compound  space group  system  observed  functional  calculated E$_{g}$ (direct) [eV]  directionally averaged hole effective mass (harmonic mean) [mₑ]
SiC  P3m1  -2% biaxial strain in the (11-20) plane  unstrained SiC (3C, F-43m): smallest direct gap = 6.0 eV (298 K); unstrained SiC (α, hexagonal, P63mc): hole mass = 1 m_e  HSE06  3.798  0.532